Computed values

At the r2SCAN+SOC level, neutral carbon at an interstitial site in monoclinic Pd5Au (C2/m, monoclinic) (36-site supercell) shows a density of states within about 0.4 eV of the Fermi level of 1.277 states/eV per atom. According to r²SCAN, monoclinic In2MnZr2S6 (C2/m, monoclinic) (remark: not the ground state) has a magnetic moment of 0.45 μB per atom. At the r2SCAN+D3(BJ) level, a sheet of Ga2TeSe (P63mc) (1 layer) shows an electron effective mass of 0.17 electron masses. According to HSE, the (001) facet of cubic ReSeTe (F-43m, cubic) (10.2 Å slab) has a work function of 4.64 eV. According to HSE12, the (11-20) facet of rhombohedral La2ZnVO6 (R-3, rhombohedral) (8.4 Å slab) (remark: doubtful: this k-mesh is coarse for a metal) has an ionization energy of 6.24 eV. According to r²SCAN, orthorhombic ZrTiGe4 (F222, orthorhombic) has a lattice constant a of 5.150 Å, a lattice constant b of 8.820 Å, a lattice constant c of 8.986 Å, a density of 6.990 g/cm³, a mean distance to the nearest neighbour of 2.684 Å and a mean distance from Zr to its 10 nearest neighbours of 2.855 Å. At the r²SCAN level, Mg4SnTeSe4 (Cm) (remark: doubtful: the cell and its end members may not have kept one structure) shows an energy of mixing from Mg4SnTe5 and Mg4SnSe5 in the Imm2 structure of 6.957 meV/atom. At the r²SCAN level, Sr2HfSnO6 (P21/c) shows a lattice constant a of 5.746 Å, a lattice constant b of 5.762 Å and a lattice constant c of 9.949 Å. At the PET-MAD-S 1.6 (machine-learned potential) level, a neutral yttrium vacancy defect (site 1 of 3) in monoclinic Y5ScSb6 (C2/m, monoclinic) (relative to the pure elements, supercell of 36 atoms) shows a formation energy of 4.39 eV. According to GGA-PBEsol, a neutral Ti vacancy (next to 3 C) in Ti3CAsN (P-3m1) (48-atom cell, from the pure elements) has a formation energy of 5.31 eV. At the r²SCAN level, W3B2 (P4/mbm) shows a density of states within about 0.2 eV of the Fermi level of 0.382 states/eV per atom. At the r²SCAN level, the (001) facet of monoclinic NaGaAs (C2/m, monoclinic) (7.1 Å slab) shows an electron affinity of 2.33 eV.